missing In atom near the interface of Al₂O₃ on In₀.₅Ga₀.₅As(001) terminated by cations, 9.3 Å into the In0.5Ga0.5As from interface 2, the lower cation-terminated (001) face of In0.5Ga0.5As against Al2O3, at a site bonded to 4 As; r²SCAN (remark: one site in one model; one charge is only metastable; the defect moves or rebonds away from this site; the same calculation in HSE06 missed its lab check); transition level above valence band of In0.5Ga0.5As (+3/+2) -0.04 eV; transition level above valence band of In0.5Ga0.5As (+3/+1) -0.22 eV; transition level above valence band of In0.5Ga0.5As (+2/+1) -0.39 eV
monoclinic hafnium oxide, pair made of a C-for-O substitution and a Sr-for-Hf substitution (CO–SrHf), charge -1, spin 1/2, on the O site with 3 Hf at a mean 2.08 Å, about C1 symmetry, nucleus: Sr with 6 O at 2.27 to 2.48 Å, part of the defect, 2.86 Å from the atom with the most spin; r²SCAN on HSE06 geometries; quadrupole coupling eQVzz/h of ⁸⁷Sr 70.7 MHz; net spin on the atom (in its Voronoi cell) 0.001 electrons
H₂O₂ cleavage of the In-N bond in In(OH)F(H₂O)-NHIn(OH)₂(H₂O), a cluster model of InN, in aqueous solution, with the O-O bond of H₂O₂ left intact, 3 further explicit waters, etchant at 1 mol/L, a path on which the metal first binds the new group; PBE0-D3(BJ)/SMD//B3LYP-D4 (remark: this method missed its lab check; the change with temperature is unreliable; the metal has fewer neighbors than in many solids, so may react far more easily than its film; the metal may hold too few waters; ωB97M-V's barriers on metals are below measured ones; forms with a further bridge, which can be much lower, were left out); log10 of the Eyring rate per bond in s⁻¹ (80 °C, 1 mol/L of etchant) 3.6
4H-silicon carbide, pair made of a Ga-for-Si substitution and a Ga-for-Si substitution (GaSi–GaSi), in its lowest form at each charge; DD-r²SCAN (remark: not checked against measurements); lowest principal value of the elastic dipole (positive if it expands the crystal) (charge -1, Fermi level at the valence band top) 3.9 eV; middle principal value of the elastic dipole (positive if it expands the crystal) (charge -1, Fermi level at the valence band top) 15.1 eV; highest principal value of the elastic dipole (positive if it expands the crystal) (charge -1, Fermi level at the valence band top) 19.0 eV
amorphous Ga-Zn-O with Ga:Zn = 5:1, Ga atom (bonded to 4 O; 2.93 Å from the defect) at an O vacancy (charge +2; the missing O was bonded to 2 Ga and 1 Zn; nearest metals Zn at 2.2 Å, Ga at 2.4 Å, Ga at 2.9 Å, Zn at 3.3 Å and Ga at 3.3 Å); LAK on r²SCAN geometries (remark: such values missed their lab check; a learned potential made the glass; includes a lasting rearrangement of the glass); quadrupole coupling C_Q of ⁷¹Ga 26.0 MHz
amorphous Ga-Zn oxide (Ga:Zn = 2:1), O atom (of a hydroxyl; neighbours Ga at 1.91 Å (which has 5 O), Zn at 1.94 Å (4 O); H at 0.975 Å; 0.97 Å from the defect) at interstitial H (charge +1; as a hydroxyl; nearest metals Zn at 2.3 Å, Ga at 2.4 Å, Ga at 2.9 Å, Zn at 3.0 Å and Ga at 3.1 Å); r²SCAN with a full core hole (remark: such values missed their lab check; a learned potential made the glass; includes a lasting rearrangement of the glass); shift of the onset of the O K-edge absorption (relative to the same atom without the defect) 1.77 eV; shift of the centroid of the O K-edge absorption (relative to the same atom without the defect) 0.76 eV
In–O bond cleavage by HCl in the indium silicate cluster model In(OH)₂(H₂O)-OSi(OH)₃ in aqueous solution, 3 further explicit waters, etchant at 1 mol/L, its parts already together, a path on which the metal first binds the new group; ωB97M-V/C-PCM//B3LYP-D4 (remark: this method missed its lab check; the change with temperature is unreliable; the metal has fewer neighbors than in many solids, so may react far more easily than its film; the metal may hold too few waters; ωB97M-V's barriers on metals are below measured ones; forms with a further bridge, which can be much lower, were left out); log10 of the Eyring rate per bond in s⁻¹ (80 °C, 1 mol/L of preassociated etchant) 8.4
hydroxyl-covered α-Al₂O₃(11̄02) with terminal OH at 4.1/nm² and bridge-bonded OH at 4.1/nm², band of the bend of OH bonded to three Al (the 4th highest in wavenumber of 4 such; 2 modes per cell) at the reacting site after the step O-H* + SiMe3(NMe2) → O-SiMe3* + HNMe2, 1.2 nm² cell; GGA-PBEsol (remark: not checked against measurements; the product may have lower forms); infrared intensity (per cell, field normal to the surface) 32 km/mol
InGaZnO₄ (amorphous, quench rate = 3 K/ps), metal atom (of those within 4 Å) whose 1s level changes most at interstitial H (charge +1); LAK ΔSCF on r²SCAN geometries (remark: not checked against measurements; a learned potential made the glass; without the cell's charged background, about 0.2 eV higher per unit of positive charge; most sites include a lasting rearrangement of the glass); core-level Zn 2p binding-energy shift (relative to its element's mean in the defect-free film, mean over 7 sites where that is Zn) 0.20 eV; core-level Zn 2p binding-energy shift (relative to its element's mean in the defect-free film, lowest of 7 sites where that is Zn) -0.20 eV; core-level Zn 2p binding-energy shift (relative to its element's mean in the defect-free film, highest of 7 sites where that is Zn) 0.72 eV
pristine GaN(101̄0), C atom (bonded to H and 2 C; one of 5 alike) of intact adsorbed aniline, coverage 1.01 per nm²; r²SCAN ΔSCF on r²SCAN+rVV10 geometries (remark: not checked against measurements); core-level C 1s binding-energy shift (relative to C bonded to H and 2 C in gaseous aniline, a mean over 5 such atoms) 0.31 eV; initial-state part of the C 1s shift (relative to C bonded to H and 2 C in gaseous aniline, a mean over 5 such atoms) 1.68 eV; final-state (screening) part of the C 1s shift (relative to C bonded to H and 2 C in gaseous aniline, a mean over 5 such atoms) -1.37 eV
Si₃N₄ on the polar planes of Al₀.₂₅Ga₀.₇₅N, N atom (bonded to 2 Al at 1.83 to 2.02 Å and 2 Ga at 1.90 Å; 4.6 Å from the defect's centre; 1.3 Å into the Al0.25Ga0.75N from the interface at the N face (000-1) of Al0.25Ga0.75N) at an N vacancy (charge 0; spin moment 1 μB; 5.8 Å into the Al0.25Ga0.75N from the interface at the N face (000-1) of Al0.25Ga0.75N) in a stack; HSE06 ΔSCF (remark: atoms' shifts narrowly missed their lab check; one small model of the interface; the mean of any spin-split line); core-level N 1s binding-energy shift (relative to the mean line inside the Al0.25Ga0.75N without the defect) -0.29 eV
clean Ru(0001), band of the C-C stretch of CH bonded to two C and two Ru (mixed with the Ru-C stretch of C bonded to two C and four Ru; bend of CH bonded to two C and two Ru; the lower in wavenumber of 2 such; one mode per cell) at the reacting site after the step RuCp2 → C10H9Ru* + H* (RuCp2 dissociates at a C-H bond of a ring), 1.0 nm² cell; r²SCAN+rVV10 (remark: not checked against measurements; the product may have lower forms); infrared intensity (per cell, field normal to the surface) 0.5 km/mol
reaction WOF4(g) + H2(g) + 4/3 NH3(g) → W(s) + 2/3 N2(g) + H2O(g) + 4 HF(g); RPBE//rev-vdW-DF2 (remark: this method missed its lab check, putting depositions too far uphill); electronic reaction energy 3.15 eV; reaction free energy with each gas at 1 bar (200 °C) 1.60 eV; reaction free energy with each gas at 1 bar (300 °C) 1.27 eV; reaction free energy with each gas at 1 bar (400 °C) 0.94 eV
wurtzite AlN (P63mc), W on Al's site, charge +2, spin 1/2, about Cs symmetry, nucleus: N with 1 W at 1.96 Å and 3 Al at 1.96 Å, 1.96 Å from the atom with the most spin; r²SCAN on HSE06 geometries (remark: in a test radical the isotropic part was over 25% off the all-electron value); isotropic ¹⁴N hyperfine coupling a 0.65 MHz; axial ¹⁴N hyperfine coupling b (A∥ = a + 2b) 3.25 MHz
bare β-Ga2O3(010), C atom (in CH3; bonded to 3 H, and to Ga of the surface) of reacted GaMe3 (split into C2H6Ga (on O) and CH3 (on Ga)), coverage 0.73 per nm²; r²SCAN ΔSCF on r²SCAN+rVV10 geometries (remark: its lab check passed, but had no case like this; the surface is metastable, as it has a lower form; other products may be lower); core-level C 1s binding energy (from the vacuum level of the adsorbate-free surface, calibrated to one measured line) 289.16 eV
reaction Zr(N(CH3)2)4(g) + 2/3 Si3H8(g) → ZrSi2(s) + 4 CH3NCH2(g) + 14/3 H2(g); RPBE//rev-vdW-DF2 (remark: this method missed its lab check, putting depositions too far uphill); electronic reaction energy 3.62 eV; reaction free energy with each gas at 1 bar (200 °C) -1.30 eV; reaction free energy with each gas at 1 bar (300 °C) -2.17 eV; reaction free energy with each gas at 1 bar (400 °C) -3.04 eV
α-cristobalite SiO2(101) with 4.9 single silanols per nm², band of the Si-O stretch of O bonded to B and Si (mixed with the B-O stretch of OH bonded to B and Hf; one mode per cell) at the reacting site after the step B-O-H* + HfCl4 → B-O-HfCl3* + HCl (earlier: BCl3 binds at O-H and loses Cl as HCl, then H2O replaces the grafted group's Cl with OH, releasing HCl (twice)), 1.6 nm² cell; r²SCAN+rVV10 (remark: not checked against measurements; the product may have lower forms); infrared intensity (per cell, field normal to the surface) 0.1 km/mol
glassy GeSe₂, one H2O molecule, at one cell's bottleneck, centred 2.47 Å from the nearest atom of the undisturbed glass, closest contact H to Se 2.38 Å; r²SCAN+rVV10 (remark: not checked against measurements; a learned potential made the glass; bonds of the glass change; a lower path may be missing; the top is approximate, as no saddle converged); barrier to permeation (highest point of the easiest path through the glass, relative to the free gas) 0.11 eV; barrier to diffusion (highest point of the easiest path through the glass, relative to the lowest site) 0.62 eV; zero-point correction to the barrier to permeation 0.06 eV
isolated Mn adatom on Mo(110) under 3% biaxial compressive strain; RPBE (remark: the same calculation in r2SCAN+rVV10 missed its lab check on metal adatoms); adsorption energy from the free atom (negative if bound) -2.867 eV
(2×2) adatom and rest-atom reconstruction of bare Si(111), C atom (bonded to 2 O and C, and to Si of the surface) of intact adsorbed acetic acid, coverage 0.65 per nm²; r²SCAN ΔSCF on r²SCAN+rVV10 geometries (remark: not checked against measurements; the real surface's full reconstruction is left out; at best metastable, as a reacted form is lower; a bond of the surface opens); core-level C 1s binding-energy shift (relative to C bonded to 2 O and C in gaseous AcOH) -3.31 eV; initial-state part of the C 1s shift (relative to C bonded to 2 O and C in gaseous AcOH) 0.07 eV; final-state (screening) part of the C 1s shift (relative to C bonded to 2 O and C in gaseous AcOH) -3.38 eV
(110) facet of CuCl, reaction Cu* + Cl* + CH3OH(g) → Cu vacancy + Cu(OCH3)(g) + HCl(g) at a top Cu atom (originally bonded to 3 Cl), 1.60 nm² cell; ωB97M-V//r²SCAN+rVV10 (remark: r2SCAN+rVV10 missed its lab check on which materials etch; the whole slab distorted, so it may not be the real surface); overall reaction energy per atom removed 4.20 eV
single Al adatom at a close-packed step of Ir(100); transition-state theory on r²SCAN+rVV10 (remark: this method missed its lab check on barriers); rate per path of hopping on the terrace (25 °C) 1.7e-07 s⁻¹; rate per path of hopping on the terrace (100 °C) 0.0015 s⁻¹; rate per path of hopping on the terrace (250 °C) 48 s⁻¹; rate per path of hopping on the terrace (400 °C) 15000 s⁻¹
amorphous Ga-Zn-O with Ga:Zn = 1:1, O atom (bonded to 2 Ga and 1 Zn; 2.90 Å from the defect) at an O vacancy (charge +2; the missing O was bonded to 2 Ga and 1 Zn; nearest metals Zn at 2.5 Å, Ga at 2.9 Å, Ga at 2.9 Å, Zn at 2.9 Å and Ga at 3.1 Å); HSE06 on r²SCAN geometries (remark: such values missed their lab check; a learned potential made the glass; includes a lasting rearrangement of the glass); quadrupole coupling C_Q of ¹⁷O 4.81 MHz
wurtzite Al₀.₈₆Sc₀.₁₄N(0001) capacitor with Co(0001) electrodes under short-circuit boundary conditions, 8 cation planes thick, ordered alloy with zigzag chains of the rarer cation, hcp Co strained to fit the film, abrupt single-domain model, planes counted from the interface that the polarization points away from; r²SCAN+rVV10 (remark: not checked against measurements; an electrode reconstructed); mean cation Bader charge in cation plane 1 2.31 e; mean cation Bader charge in cation plane 2 2.33 e; mean cation Bader charge in cation plane 3 2.33 e; mean cation Bader charge in cation plane 4 2.33 e; mean cation Bader charge in cation plane 5 2.33 e; mean cation Bader charge in cation plane 6 2.33 e